Calculated properties

Formula; System; Functional; Remark; Zero-point correction to the forward barrier (with hydrogen) [eV]; Zero-point correction to the forward barrier (with deuterium) [eV]; Zero-point correction to the reverse barrier (with hydrogen) [eV]; Zero-point correction to the reverse barrier (with deuterium) [eV]; Zero-point correction to the reaction energy (with hydrogen) [eV]; Zero-point correction to the reaction energy (with deuterium) [eV]
a regular Si-Si bond near the interface of SiO2 on Si(001) (model 2); 1.9 Å into the Si from interface 1, total charge 0, reaction: Si-Si + H2O → Si-OH + H-Si; r2SCAN; "one path at one site in one model; only H's modes are counted; not checked against measurements"; -0.170; -0.120; -0.071; -0.050; -0.098; -0.069
V_O defect in the interface region of a-Al2O3 on a-InGaZn4O7; 6.7 Å into the amorphous InGaZn4O7 from interface 2, total charge +2, reaction: H in the O vacancy + H on a nearby anion → the vacancy + H2; r2SCAN; "one path at one site in one model; may include a change elsewhere in the stack; only H's modes are counted; not checked against measurements"; -0.139; -0.098; -0.035; -0.025; -0.104; -0.074
a Si dangling bond (backed by three Si) near the interface of SiO2 on Si0.75Ge0.25(001) strained to Si; 0.8 Å into the Si0.75Ge0.25 from interface 2, total charge 0, reaction: Si-H + H2O → Si-OH + H2; r2SCAN; "one path at one site in one model; only H's modes are counted; not checked against measurements"; -0.145; -0.103; -0.033; -0.024; -0.112; -0.079
V_O defect in the interface region of a-HfO2 on a-InGaZn4O7; 2.7 Å into the amorphous InGaZn4O7 from interface 1, total charge +1, reaction: H in the O vacancy → the vacancy + H on a nearby anion; r2SCAN; "one path at one site in one model; the reactants have a lower arrangement; only H's modes are counted; not checked against measurements"; -0.048; -0.034; -0.172; -0.121; 0.124; 0.088
an As dangling bond (backed by one As, one Ga and one In) near the interface of Al2O3 on As-terminated In0.5Ga0.5As(001); 1.4 Å into the In0.5Ga0.5As from interface 2, the lower As-terminated (001) face of In0.5Ga0.5As against Al2O3, total charge -1, reaction: As-H + H in a bond of the channel → bare As + H2; r2SCAN; "one path at one site in one model; the bonds that change differ from those named; only H's modes are counted; not checked against measurements"; -0.118; -0.083; -0.107; -0.075; -0.011; -0.008
V_O defect in the interface region of a-HfO2 on a-InGaZnO4; 1.0 Å into the amorphous InGaZnO4 from interface 1, total charge +2, reaction: H in the O vacancy + H on a nearby anion → the vacancy + H2; r2SCAN; "one path at one site in one model; only H's modes are counted; not checked against measurements"; -0.157; -0.111; -0.045; -0.032; -0.113; -0.080
regular Si-O bond near the interface of nitrided SiO2 on 4H-SiC(11-20); 0.7 Å into the amorphous SiO2 from interface 1, total charge 0, reaction: Si-O + H2O → Si-OH + H-O; r2SCAN; "one path at one site in one model; may include a change elsewhere in the stack; only H's modes are counted; not checked against measurements"; -0.141; -0.100; -0.129; -0.091; -0.012; -0.009
O vacancy in the vicinity of the a-InGaZnO4/a-SiO2 interface (model no. 2); 1.3 Å into the amorphous InGaZnO4 from interface 2, total charge +2, reaction: H in the O vacancy + H on a nearby anion → the vacancy + H2; r2SCAN; "one path at one site in one model; the reactants have a lower arrangement; only H's modes are counted, with one too many at the saddle; not checked against measurements"; -0.099; -0.070; -0.046; -0.032; -0.053; -0.038
Ge dangling bond back-bonded to three Ge atoms near the GeO2/Ge(001) interface; 0.9 Å into the Ge from interface 1, total charge 0, reaction: Ge-H + H′2 → Ge-H′ + HH′; r2SCAN; "one path at one site in one model; only H's modes are counted; not checked against measurements"; -0.078; -0.055; -0.044; -0.031; -0.034; -0.024